Calculated properties

r2SCAN+SOC predicts that GdMnSi (P4/nmm, No. 129) has an electronic density of states near the Fermi level (within about 0.2 eV) of 0.605 states/eV per atom, a maximum atom-resolved spin moment of 6.904 Bohr magnetons and a largest single-atom μ_orb (magnitude) of 0.017 Bohr magnetons.
PBEsol predicts that RuSnPb (Ima2, No. 46) has an electronic density of states near the Fermi level (within about 0.2 eV) of 0.768 states/eV per atom.
r2SCAN gives Pu2Pt2Ge (P4/mbm) (remark: not the ground state) an electronic density of states near the Fermi level (within about 0.2 eV) of 1.061 states/eV per atom, a spin polarisation in the vicinity of the Fermi level of 63.91 % and a maximum atom-resolved spin moment of 4.705 Bohr magnetons.
HISS predicts that Hf3SiO (Cmcm, No. 63) (lattice fixed to that of Ti3SiO) has an electronic density of states near the Fermi level (within about 0.2 eV) of 0.171 states/eV per atom.